{"formula": "one platinum atom on free-standing monolayer 1H-MoTe2 with oxygen in place of one tellurium of the upper face", "case": "landing site when arriving from above, periodic 63-atom sheet", "xc": "r2SCAN+rVV10", "HOMO energy relative to the vacuum level on the atom's side [eV]": -4.92, "LUMO energy referenced to vacuum at the atom-bearing face [eV]": -4.13}